Simulation summary

DFT-HSE06 gives the Hf₆GaBi₂(101̄0) surface (P6̄2m) (d_slab = 6.6 Å) a work function of 3.90 eV.

Experimentally, ScB2 (P6/mmm) has a work function of 2.9 eV (Richardson constant 4.6, thermionic emission). DFT-HSE06 gives the AlB2-type scandium diboride(101̄1) surface (d_slab = 8.5 Å) a work function of 3.87 eV.

DFT-HSE06 gives the (110) surface of SnAu (Pm-3m) (14.8 Å film) a work function of 4.35 eV.

DFT-HSE06 predicts that the AgCu₂Sn₄(101̄1) surface (R3̄m) (d_slab = 7.4 Å) has a work function of 4.20 eV.

PBEsol+D3(BJ) gives a (101̄0)-oriented film of CaHgSn (~8 Å thick, outermost Hg replaced by Au) a work function of 4.44 eV.

vdW-DF3-opt1 gives the TaNb₂C₂(112̄0) surface (R3̄m) (d_slab = 9.4 Å) a work function of 3.75 eV.

DFT-PBEsol predicts that the RhInBi(110) surface (F4̄3m) (d_slab = 16.0 Å) has a work function of 4.37 eV.

mBEEF gives the Mg₃Y₃Pd₂Au(101̄0) surface (P6̄2m) (d_slab = 12.9 Å) a work function of 3.27 eV.

r²SCAN+D3(BJ) predicts that a sheet of Fe3GeTe2 (P63/mmc) (2 layers) has a work function of 4.60 eV.

DFT-PBEsol predicts that the TaRh₅Ga₄(110) surface (P4/mmm) (d_slab = 8.3 Å) has a work function of 4.81 eV.

DFT-r2SCAN predicts that the CaYIr(110) surface (F4̄3m) (d_slab = 21.4 Å) has a work function of 3.00 eV.

MS-PBEl gives the (110) surface of MgPtAgGa (F-43m) (8.9 Å film) a work function of 4.35 eV.